Calculated properties

| formula | symmetry | method | largest atomic moment [μB] | magnetisation [T] | size of the spin polarisation at Fermi level [%] | lead of parallel spins over the best other order [meV per magnetic atom] |
|---|---|---|---|---|---|---|
| Sc₂Ti₂N₃ | C2/m | r2SCAN | 0.32 | 0.16 | 30 | 12 |